compound	space group	theory	result
Zn₂Si	Fm3̄m	LDA	stiffness matrix element C44 29.66 GPa; ν (Hill average) 0.380; polycrystalline P-wave velocity 4.672 km s⁻¹; transverse acoustic velocity v_T in polycrystalline form 2.053 km s⁻¹; Debye temperature (elastic) 274.1 K
MgTiN₂	Pmmn	r²SCAN	calculated density 3.454 g/cm³; ⟨d_NN⟩ 1.931 Å; lattice parameter a 3.381 Å; b lattice parameter 3.811 Å; cell parameter along the c axis 7.476 Å; mean first-shell distance at the Mg site 2.036 Å